Simulation summary

CH₂CH(ads) → C₂H₂(ads) + H(ads) on TiSi(210) (Si termination, b < c < a setting) by RPBE//rev-vdW-DF2 → intrinsic activation energy of the surface step, from the adsorbed reactant 0.88 eV
tantalum (Im-3m), freestanding 1.82-nm-thick (100)-oriented thin film, 11 atomic layers by PBEsol on rescaled r2SCAN geometries → electronic density of states at the Fermi energy, N(EF) 1.15 states/(eV atom)
lone Mo adatom on the Pt-alloyed Cu(111) surface, with Pt in 25% of top-layer sites by RPBE (remark: the same calculation in r2SCAN+rVV10 missed its lab check on metal adatoms; the added element's arrangement is assumed) → adatom binding energy relative to the free atom (negative = bound) -2.211 eV
Mo (Im-3m), Cu on Mo's site at the 1/2⟨111⟩ edge dislocation, Burgers vector 1/2⟨111⟩, line along ⟨112⟩, glide plane (110), one defect per 7.7 Å of line by PBEsol → distance between Cu and its closest neighboring atom in the bulk 2.72 Å, Löwdin charge of Cu in the bulk 0.59 e
HfZrO4 (Pc), Al on Zr's site next to a vacancy of O, polar orthorhombic phase, Hf and Zr in alternate (001) planes, charge +2, spin 1/2, on the O site with 2 Hf and 2 Zr at a mean 2.19 Å, about C1 symmetry, nucleus: Hf with 6 O at 2.00 to 2.21 Å, 3.26 Å from the atom with the most spin by DD-PBE0 on HSE06 geometries (remark: the isotropic part lacks core polarization) → ¹⁷⁷Hf Fermi contact hyperfine interaction -4.04 MHz, b(¹⁷⁷Hf) in A∥ = a + 2b -0.19 MHz
the aqueous cleavage of the Ge-Sn bond of Ge(OH)3-SnH3 (a cluster model of GeSn) by HF, 3 further explicit waters, etchant at 1 mol/L, associative path by ωB97M-V/C-PCM//B3LYP-D4 (remark: this method missed its lab check) → ΔGRC relative to isolated reactants (T = 25 °C) 23.8 kJ/mol, G_rel of the 1st TS (forming Ge–F bond, 25 °C, zero at separated reactants) 57.2 kJ/mol, G_rel of the 1st intermediate (adduct, T = 25 °C, referenced to separated reactants) 41.5 kJ/mol, Gibbs free energy of the second intermediate (bond cleaved, new group on the central atom) relative to the separated reactants at 25 °C 127.2 kJ/mol, ΔG(separated reactants → H-transfer TS3) at 25 °C 132.6 kJ/mol, relative Gibbs energy of the post-reaction complex (25 °C, separated reactants as zero) 30.0 kJ/mol
amorphous multicomponent oxide with In, Ga and Zn cations in a mole ratio of 1:2:1, O atom (neighbours Ga at 1.88 Å (which has 5 O), Zn at 1.89 Å (3 O), Zn at 2.11 Å (4 O), In at 2.36 Å (6 O); 2.41 Å from the defect) at an O vacancy holding one H (charge +1; as H on metal; the missing O was bonded to 1 Ga and 3 Zn; nearest metals Zn at 1.7 Å, Zn at 1.9 Å, Zn at 2.1 Å, Ga at 2.7 Å and In at 3.5 Å) by LAK on r2SCAN geometries (remark: such values missed their lab check; a learned potential made the glass; the sign means little, as η is near 1) → ¹⁷O QCC (C_Q) 2.91 MHz, EFG tensor asymmetry 0.85
gas-phase dissociation i-C3F7I → i-C3F7 + I, parent molecule: heptafluoro-2-iodopropane by PBE0-D3(BJ)//ωB97X-D3(BJ) (remark: not checked against measurements) → bond cleavage energy at 0 K 2.02 eV
amorphous SiO₂ with 4.1 OH per 100 Å² of surface, MoOCl4 adsorbed on a full inhibitor layer of butylphosphonic acid (bound by BuPO3H2 + OH* → PC4H10O3* + H2O; 3.4 per nm²), less one molecule per cell,, 1.45 nm² cell by optB88-vdW//r2SCAN+rVV10 (remark: not checked against measurements; one patch of a glass that a learned potential made; the slab has a lower form) → energy change on adsorption of the intact molecule (negative if bound) -1.56 eV
the gas-phase dissociative electron attachment e⁻ + CF2Br → CFBr + F⁻ by r2SCAN-D4//ωB97X-D3(BJ) (remark: not checked against measurements) → thermochemical reaction threshold ΔE(0 K) 0.98 eV
antipolar orthorhombic (Pbca) Hf0.5Zr0.5O2 with Mg on 6.25% of the cation sites and compensating vacancies on 3.12% of the O sites, stress-free, one quasi-random Hf15Zr15Mg2O62 cell by r2SCAN+rVV10 → cell volume normalised by the number of cation sites 33.19 Å3
bare RuAl (110) substrate, surface Ru atom (bonded to 6 Al and 4 Ru, and to S of the adsorbate; 0.2 Å above the adsorbate-free surface's top heavy atom) beside reacted SF6 (split into F3S (on Ru), 2 × F (on Al and Ru) and F (on Al)), coverage 1.00 per nm² by r2SCAN ΔSCF on r2SCAN+rVV10 geometries (remark: its lab check passed, but had no case like this; other products may be lower) → Ru 3d5/2 chemical shift referenced to the substrate's own Ru 3d5/2 line 0.85 eV, initial-state contribution to the substrate-referenced ruthenium 3d5/2 binding-energy shift 0.62 eV, final-state (screening) contribution to the Ru 3d5/2 binding energy shift from the substrate line 0.23 eV
rhodium (Fm-3m), interstitial I, under 1 bar each of HI and H2, if no compound forms by r2SCAN+rVV10 on rescaled r2SCAN geometries (remark: not checked against measurements; the small cell strains the interstitial, raising its energy) → log10 of the iodine solubility (atoms per host atom) at 100 °C -120.9, log10 of the iodine solubility (atoms per host atom) at 400 °C -69.2, log10 of the iodine solubility (atoms per host atom) at 800 °C -45.1
atomic N on the Si-terminated C54-TiSi2(111) surface, axes a < b < c, the most weakly bound atom of an adsorbed layer of 4.4 N atoms/nm² (3 per cell), with the others left on the surface, most stable site by rev-vdW-DF2 (remark: the clean surface is partly reconstructed) → lowest of the three N normal-mode frequencies in a rigid host 311 1/cm, middle of the three vibrational frequencies of N (host atoms fixed) 383 1/cm, highest of the three vibrational frequencies of N (host atoms fixed) 797 1/cm
second transition state in the aqueous cleavage of the Si-N bond of Si(NH2)3-NHSiH3 (a cluster model of silicon nitride) by water, 3 further explicit waters, in pure water, associative path; at this point: H transfer by ωB97M-V/SMD//B3LYP-D4 → Si-N Wiberg bond order (bond to the leaving group) 0.49, intrinsic atomic orbital partial charge on the central silicon atom 1.71 e, IAO charge q(N) of the leaving atom -1.02 e
Al-doped anatase TiO₂ with 2 Al substituting for Ti and 1 oxygen vacancy per 8 formula units, lowest arrangement found, (001) film at +2% biaxial strain, space group P-1, the ideal anatase cell's axes a ≤ b, single domain at 0 K and fixed strain by LDA (remark: the same calculation in r2SCAN+rVV10 missed its lab check) → average static dielectric constant 19.8, zero-frequency dielectric constant for E ⊥ film plane 20.0, εs along a 16.2, static dielectric constant along b 23.7, total (ionic + electronic) dielectric constant in the c direction 19.5
V2B3 (Cmcm), r2SCAN structure, axes c < a < b by LAK → G/A (ballistic) across (111) 0.768 ×10¹⁵ S/m²
an O vacancy with added F near the interface of amorphous SiO2 on amorphous InGaZnO4 (model 2), 5.7 Å into the amorphous SiO2 from interface 2 by r2SCAN (remark: one site in one model; not checked against measurements) → dissociation energy for release of a free F atom, defect charge q = +1 in both initial and final states 7.01 eV, dissociation energy for release of a free F atom, defect charge q = 0 in both initial and final states 5.78 eV, F binding energy with EF at the valence band edge of a-InGaZnO₄ (free-atom reference, positive = bound) 5.20 eV, binding energy of F relative to a free F atom (positive if bound), Fermi level at midgap of amorphous InGaZnO₄ 5.96 eV, binding energy of F relative to a free F atom (positive if bound), Fermi level at the CBM of amorphous InGaZnO₄ 6.71 eV
InGaZnO₄ in the amorphous state, O atom (bonded to 1 In, 1 Ga and 1 Zn at 1.83 to 2.12 Å), defect-free, quenched sample 1 by HSE06 on r2SCAN geometries (remark: such values missed their lab check; a learned potential made the glass) → ¹⁷O QCC (C_Q) 5.25 MHz
Ga dangling bond (backed by three N) with Si in place of the Ga near the interface of SiO2 on the polar faces of GaN, 0.7 Å into the GaN from interface 1, the Ga face, (0001), of GaN against SiO2 by HISS (remark: one site in one model; shallow levels aren't counted) → energetically favoured charge state with EF at the top of the GaN valence band 2 e, stable charge q at the GaN conduction-band edge Fermi level position 0.00 e
a shorted capacitor of tetragonal (P4mm) PbTiO3 (001) between RuO2-ended SrRuO3(001) electrodes, 17 cation planes thick, ending in PbO, at -1% biaxial strain, cubic perovskite SrRuO3 strained to fit the film, abrupt single-domain model, planes counted from the interface that the polarization points away from by r2SCAN+rVV10 (remark: not checked against measurements) → out-of-plane polar displacement of cations relative to anions in cation layer 13 0.38 Å, out-of-plane polar displacement of cations relative to anions in cation layer 14 0.31 Å, out-of-plane polar displacement of cations relative to anions in cation layer 15 0.38 Å, out-of-plane polar displacement of cations relative to anions in cation layer 16 0.30 Å, out-of-plane polar displacement of cations relative to anions in cation layer 17 0.37 Å
indium nitride, Sn-for-In substitution, charge +1, no free-carrier scattering, 1e20 defects/cm³, averaged over directions by PBEsol (partly with r2SCAN force constants) + T-matrix and Boltzmann transport (remark: the same calculation in r2SCAN missed its lab check on dopants that give free carriers; the host's gap nearly or wholly closes in this functional) → κL (300 K, defect mass perturbation only) 112 W m-1 K-1
chromium–bromine neutral-atom pair in isolation, lowest electronic state found, head-on collision, by centre-of-mass energy by scalar-relativistic MP2 (remark: not checked against measurements) → turning-point distance for a collision energy of 1 eV 1.746 Å, turning-point distance for a collision energy of 3 eV 1.673 Å, turning-point distance for a collision energy of 10 eV 1.516 Å, turning-point distance for a collision energy of 30 eV 1.299 Å, turning-point distance for a collision energy of 300 eV 0.795 Å, turning-point distance for a collision energy of 1000 eV 0.555 Å
O-loss channel forming ReF₅⁻ in DEA to gaseous ReOF₅ by r2SCAN-D4//ωB97X-D3(BJ) (remark: not checked against measurements) → thermochemical reaction threshold ΔE(0 K) 2.57 eV
gallium arsenide (F-43m), glide on (111) with slip vector 1/6[11-2], in the glide set, under 2% tensile biaxial strain in the plane by HSE06 on r2SCAN geometries (remark: not checked against measurements) → γ_usf with in-plane atomic positions held fixed and relaxation along the plane normal 1237 mJ/m², generalised stacking fault energy at complete slip, with relaxation restricted to the normal direction 51.5 mJ/m²
Si(110) surface with all other surface sites capped by H, reaction GeCl2(g) → GeCl2* (addition to dangling bonds; the Ge atom bridges the two sites) at two bonded surface atoms (bare Si and bare Si), 1.25 nm² cell by HSE06-D3(BJ)//r2SCAN+rVV10 with a CCSD(T) cluster correction (remark: r2SCAN+rVV10 missed its lab check on barriers; a barrierless path may exist; a lower path may exist) → barrier height referenced to the adsorbed state 0.12 eV, apparent activation energy (TS relative to the separated reactants) -0.72 eV, Ea,rev 0.69 eV
fluorine-on-oxygen substitutional defect in amorphous indium-gallium-zinc oxide (In:Ga:Zn molar ratio of 5:1:3) by HISS (remark: a learned potential made the glass; not checked against measurements; some sites trap no further electrons; some of its traps are shallow in r2SCAN, and may ionise in a larger cell) → standard deviation among sites of the thermodynamic charge transition level (+1/-1) 0.34 eV
unsupported 4-cation-layer ZrO₂ (111) slab cleaved from the cubic Fm-3m phase, bare, held to its symmetry by HSE06 on r2SCAN+rVV10 geometries (remark: not checked against measurements; keeps its phase only while its symmetry is held; the k-mesh can miss a band edge) → mean ionization potential (IP) of the top and bottom surfaces 7.88 eV, Eea averaged over the two sides 2.67 eV, theoretical energy band gap (counting any surface states) 5.21 eV
V_O in a-In-Ga-Zn-O (In:Ga:Zn = 1:1:2), 162-atom sample no. 8 by HSE06 (relaxed in HSE06) (remark: a learned potential made the glass; not checked against measurements; the RPA puts such levels lower in energy) → E_CBM − ε(+2/0), each charge state in its own ground-state site -0.03 eV
Hf-O bond breaking by H₃PO₄(aq) in HfO₂ modeled as a Hf(OH)₂F-OHf(OH)₃ cluster, 3 further explicit waters, etchant at 1 mol/L, a path on which the metal first binds the new group by ωB97M-V/SMD//B3LYP-D4 (remark: this method missed its lab check; includes the metal's uptake of water; the metal may hold too few waters; forms with a further bridge, which can be much lower, were left out) → Eel(reactant complex) − Eel(separated reactants) -189.7 kJ/mol, electronic energy of the Hf–O bond-forming first transition state with respect to the separated reactants -175.3 kJ/mol, electronic energy of the 1st intermediate (target bond intact, non-water ligand added to the metal) minus the sum of the electronic energies of the isolated reactants -224.5 kJ/mol, electronic energy of the hydrogen-transfer transition state (TS2) referenced to the infinitely separated reactants -167.9 kJ/mol, ΔEel of INT2 vs. separated reactants (scissile bond intact, new non-aqua ligand on the metal) -167.8 kJ/mol, electronic energy of TS3 (Hf-O bond cleavage) relative to the separated reactants -151.2 kJ/mol
gaseous AlH3(thf)⁻, doublet, in loosely held pieces, anion of: trihydrido(tetrahydrofuran)aluminium by ωB97X-D3(BJ) (remark: the ion is at best metastable) → shortest Al–H distance 1.639 Å, aluminum–oxygen distance 4.988 Å
beta-silicon nitride, Sb-for-N substitution, on the N site with 3 Si neighbours at a mean 1.74 Å, net spin 1 μB at charge -3 and 0 μB at charge -4 by HISS (remark: it has rearranged away from the named sites; one charge is never the lowest (negative U); an unsure charge correction; such values missed their lab check) → E_rel (q = -3, from the q = -4 geometry) 0.96 eV, Huang–Rhys factor for lattice relaxation after the charge-state change -4 → -3, evaluated in charge state -3 38, effective phonon energy at charge -3, -3/-4 configuration coordinate 21 meV, E_rel (q = -4, from the q = -3 geometry) 0.94 eV, Huang–Rhys factor for lattice relaxation after the charge-state change -3 → -4, evaluated in charge state -4 34, effective phonon energy at charge -4, -3/-4 configuration coordinate 23 meV